Task: estimate the ωB97X-D3(BJ) result for gaseous SbMe2(OSiMe3)⁺ (doublet, cation of: dimethyl(trimethylsiloxo)antimony).
Answer: distance from central Sb to ligand C 2.110 Å, interatomic distance d(Sb-O) 1.876 Å, θ_C-Sb-C 110 °, θ_min(C–Sb–O) 102 ° and widest C–Sb–O angle 107 °